Calculated properties

[r²SCAN on HSE06 geometries] monoclinic HfO2, Au_i defect, charge +2, spin 1/2, about Ci symmetry, nucleus: Hf with 7 O at 2.02 to 2.32 Å, 3.32 Å from the atom with the most spin, mean of 2 alike (remark: hardly checked against measurements for such a metal; this charge is never the stable one; the isotropic part lacks core polarization): Hf-177 isotropic HFCC = -3.80 MHz, dipolar ¹⁷⁷Hf hyperfine coupling constant T (A∥ = a_iso + 2T) = -0.12 MHz